DFT results

[DFT-PBEsol] Ag2CuPS4 (space group I-4, no. 82): ΔE_f = -0.23 eV atom⁻¹
[DFT (LDA)] CaMg5Se6 (space group C2/m), neutral Mg vacancy (site 3 of 3), 36-atom cell, from the pure elements (remark: doubtful: it includes the strain energy of another functional's geometry): energy of formation = 4.68 eV